DFT results

Q: What does rev-vdW-DF2 with HSE06 band edges give for a substitutional indium impurity at the germanium site in zincblende GeSi (using elemental reference phases for the atomic chemical potentials) (remark: not checked against measurements)?
A: The formation energy with the Fermi level at midgap is 1.23 eV and the stable charge state q at midgap EF is -1 e.

Task: estimate the DFT (LDA) result for perovskite SrTiO3 with 3 Ba for Sr in 4 formula units (lowest arrangement found, (111) film clamped to the lattice of SrRuO3, space group Pm, pseudocubic axes a ≤ b ≤ c, single domain at 0 K and fixed strain) (remark: the same calculation in r2SCAN+rVV10 missed its lab check; functionals disagree over twofold along one direction; for one orientation of the dopants; the cell is polar, so this may be a frozen ferroelectric's response; omits the quantum motion that keeps real SrTiO3 non-polar).
Answer: lowest principal static dielectric constant 198, middle eigenvalue of the static dielectric tensor 221 and maximum static dielectric eigenvalue ε_max 263

Task: estimate the scalar-relativistic PBE0 result for the isolated neutral Re–Re diatomic system (CM-frame energies, classical scattering off the repulsive wall of the lowest electronic state found) (remark: not checked against measurements).
Answer: momentum transfer cross-section σmt at a collision energy of 100 eV 5.03 Å², momentum transfer cross-section σmt at a collision energy of 300 eV 3.49 Å², momentum transfer cross-section σmt at a collision energy of 1000 eV 2.15 Å² and momentum transfer cross-section σmt at a collision energy of 3000 eV 1.28 Å²

Q: What does rev-vdW-DF2 give for OSiO adsorbed on Al/Co-terminated CoAl(110)?
A: The shortest interfacial O–Al bond, adsorbate O to surface Al is 1.87 angstrom, the shortest interfacial Si–Co bond, adsorbate Si to surface Co is 2.15 angstrom, the shortest interfacial Si–Al bond, adsorbate Si to surface Al is 2.55 angstrom and the O-Si bond length of the adsorbed species is 1.61 angstrom.

Q: What does PBEsol ΔSCF on r²SCAN+rVV10 geometries give for a C atom (bonded to H and 2 C, and to Ir of the surface) of intact adsorbed MgCp2 on Ir(111)-(2×2) with 0.25 ML of O in fcc sites (θ = 0.98 nm⁻²) (remark: not checked against measurements; partly dissociated, with a bond stretched by over 18%)?
A: The core-level C 1s binding-energy shift (relative to C bonded to H, 2 C and Mg in gaseous MgCp2, after adding the adsorbate-free surface's work function) is -0.48 eV.

Task: estimate the transition-state theory on HSE06-D3(BJ)//r²SCAN+rVV10 result for (cyclopentadienyl)tris(dimethylamido)hafnium adsorbed on a full inhibitor layer of acetylacetone (enol) (bound by Hacac + OH* → C5H7O2* + H2O; 3.3 per nm²) on amorphous HfO₂ with 6.7 OH/nm² (at a gas pressure of 10 Pa, in a 1.19 nm² simulation cell) (remark: not checked against measurements; one patch of a glass that a learned potential made; with estimated vibrations).
Answer: base-10 logarithm of the equilibrium fractional coverage of the intact adsorbate at 250 °C, without reactions -8.6

Q: What does r²SCAN+rVV10 give for the reaction RuO4 → RuO3* + O* on model Ru native oxide: disordered RuO₂ overlayer on Ru(0001), 3.8 OH per nm² (surface cell area 1.57 nm²) (remark: one patch of a glass that a learned potential made)?
A: The Ru–O separation at the saddle point for the bond that breaks is 2.57 angstrom and the lower bound on the saddle-point imaginary frequency is 126 cm⁻¹.

Task: estimate the HSE06 ΔSCF on r²SCAN geometries result for a Ga atom (neighbours O at 1.80, 1.82, 1.83 and 1.88 Å; nearest metal Ga at 2.90 Å; 2.25 Å from the defect) at interstitial H (charge +1; as a hydroxyl; nearest metals Ga at 2.2 Å, Zn at 2.4 Å, Zn at 2.5 Å, Zn at 2.6 Å and Ga at 2.7 Å) in amorphous oxide of Ga and Zn in the atomic ratio 1:1 (remark: not checked against measurements; a learned potential made the glass; without the cell's charged background, about 0.2 eV higher per unit of positive charge).
Answer: ΔBE(Ga 2p) relative to the Ga mean in the defect-free film 0.77 eV

Task: estimate the optB88-vdW//r²SCAN+rVV10 result for the reaction Si-H* + HfCp(NMe2)3 → Si-NMe2* + HfH(C5H5)(NMe2)2 (HfCp(NMe2)3 = (cyclopentadienyl)tris(dimethylamido)hafnium) on Si(100)-(2×1), with one H on each dimer atom (1.18 nm² cell) (remark: not checked against measurements).
Answer: energy change of reaction from isolated reactants to adsorbed products -0.48 eV, energy of the separated products relative to the separated reactants 0.32 eV and gaseous product desorption energy 0.80 eV

Q: What does RPBE//rev-vdW-DF2 give for the formation of SiH₃* and HBr* from SiH₄* and Br* on the silicon-terminated TiSi(210) surface (indexed with b < c < a) (remark: not checked against measurements)?
A: The reaction energy with each species adsorbed separately is 1.18 eV.

Task: estimate the r²SCAN-D4//ωB97X-D3(BJ) result for the gas-phase dissociative ionization e⁻ + AlEtCl2 → AlEtCl + Cl⁺ + 2 e⁻ (remark: not checked against measurements).
Answer: 0 K thermochemical limit for the reaction 18.04 eV

Task: estimate the harmonic transition-state theory on r²SCAN+rVV10//rev-vdW-DF2 result for breakdown of CHC(O)CF(O)O already adsorbed on copper (111) into CHCO* and OCFO* (remark: the same calculation in rev-vdW-DF2 missed its lab check on barriers).
Answer: log10 of the forward rate constant in s⁻¹ at 200 °C 7.9, log10 of the forward rate constant in s⁻¹ at 300 °C 8.8, log10 of the forward rate constant in s⁻¹ at 400 °C 9.4 and log10 of the reverse rate coefficient in s⁻¹ per surface site at 300 °C, for unit coverages of the reacting species -5.9

Q: What does DFT-r2SCAN give for the (001) surface of orthorhombic hafnium disilicide (Cmcm) (C49 structure, axes c < a < b, 18.2 Å slab, relaxed in the 1×1 cell, cut between atomic planes 1.82 Å apart, with Hf and Si outermost on both sides, for the Hf atom 1.88 Å below the outermost atom)?
A: The outward displacement from the ideal bulk position is 0.08 angstrom, the displacement parallel to the surface from the ideal bulk site is 0.06 angstrom, the Bader charge is 1.48 e and the shortest Hf-Si interatomic distance is 2.714 angstrom.

Task: estimate the HISS result for self-trapped holes (a peroxide at charge +2) in amorphous In-Ga-Zn oxide (In:Ga:Zn = 2:1:1) (on atoms within a few Å of an O site at the top of the valence band, originally bonded to Zn at 1.92 Å, In at 2.06 Å, In at 2.13 Å) (remark: a learned potential made the glass; not checked against measurements, and a related check on crystals missed; a single hole may be bound too weakly; one site in one model).
Answer: effective electron correlation energy (U) -0.66 eV

Task: estimate the LAK on r²SCAN geometries result for an In atom (bonded to 6 O at 2.09 to 2.38 Å) in non-crystalline In–Ga–Zn oxide with [In]:[Ga]:[Zn] = 3:1:2 (pristine, quenched model 6) (remark: such values missed their lab check, which had only other elements; a learned potential made the glass).
Answer: ¹¹⁵In quadrupole coupling C_Q (eQV_zz/h) -273 MHz

Q: What does B3LYP-D4/C-PCM give for the intermediate (INT) along the aqueous-phase pathway for Si–O bond breaking by F⁻ in the Si(OH)₃-OSiH₃ cluster model of SiO₂ (2 further explicit waters, etchant at 1 mol/L, associative path; at this point: adduct)?
A: The length of the Si–O bond to the leaving group is 1.745 angstrom, the d(Si–F) of the new bond is 1.766 angstrom and the ∠(new bond, bond to LG) is 179 °.